- (N2H5)4(P4O12) (#2): r²SCAN+rVV10 electron effective mass for density of states calculations 0.89 m0, effective density of states at the conduction band edge at 300 K 2.1e+19 cm^-3, energy difference between the first and second conduction bands 1.37 eV, hole effective mass 11 m0, valence band DOS mass 9.3 m0, valence band effective density of states N_v at 300 K 7.2e+20 cm^-3